DFT results

Q: What does LAK on r2SCAN geometries give for a Ga atom (bonded to 4 O at 1.81 to 1.89 Å) in low-density non-crystalline InGaZnO4 (mass density 5.53 g/cm³) (defect-free, melt-quenched sample 6) (remark: such values missed their lab check; a learned potential made the glass)?
A: The quadrupole interaction constant C_Q of the ⁷¹Ga nucleus is 13.2 MHz.